We ran r²SCAN on an O atom (bonded to 4 Zn; 2.72 Å from the defect) at interstitial H (charge -1; as a hydroxyl; nearest metals Zn at 2.5 Å, Zn at 2.5 Å, In at 2.7 Å, Zn at 2.7 Å and Zn at 2.8 Å) in non-crystalline In–Ga–Zn oxide with [In]:[Ga]:[Zn] = 1:1:4 (remark: not checked against measurements; a learned potential made the glass; metals trap two of the electrons, and in HSE06 such forms are almost never as stable as charge +1; includes a lasting rearrangement of the glass; without the cell's charged background, about 0.2 eV higher per unit of positive charge; with the core hole its sign may differ) and found that its initial-state O 1s binding-energy shift (relative to its element's mean in the defect-free film) is -0.35 eV and its initial-state O 1s binding-energy shift (relative to the same atom without the defect) is -0.26 eV. We ran BEEF-vdW on rescaled rev-vdW-DF2 geometries on hydrogen incorporated substitutionally at one site in the highest atomic plane of the stepped ruthenium (101̄5) surface (H in a side position in the vacancy, including vacancy formation) (remark: the same calculation in rev-vdW-DF2 missed its lab check on pure metals) and found that its substitution energy (H taken from gaseous ½ H2, Ru returned to solid Ru) is 0.17 eV and its segregation energy (from the like site 3.9 Å deep, negative if this site is favored) is -2.46 eV. We ran PBEsol at r²SCAN's lattice on a vacancy of Al next to interstitial H in θ-Al2O3 [C2/m] (charge -2, Cs symmetry, local vibrational mode: the only one, mainly a stretch of O-H) and found that its harmonic wavenumber (100-site cell, one k-point) is 3570 cm-1. When a C atom (in CO; bonded to O, and to 3 Pt of the surface; one of 2 alike) of the adsorbed product of the step Co(C5H5)(CO)* → Co(C5H5)* + CO* (earlier: CoCp(CO)2 dissociates at its bond to CO) on pristine Pt(111) (adsorbate coverage of 0.94 per nm²) is calculated with r²SCAN ΔSCF on r²SCAN+rVV10 geometries (remark: not checked against measurements; the program warned about the relaxation's electronic state; the product may have lower forms), the core-level C 1s binding-energy shift (relative to C bonded to O and Co in gaseous CoCp(CO)2, after adding the adsorbate-free surface's work function) is -1.28 eV, the initial-state part of the C 1s shift (relative to C bonded to O and Co in gaseous CoCp(CO)2, after adding the adsorbate-free surface's work function) is 1.65 eV and the final-state (screening) part of the C 1s shift (relative to C bonded to O and Co in gaseous CoCp(CO)2, after adding the adsorbate-free surface's work function) is -2.93 eV.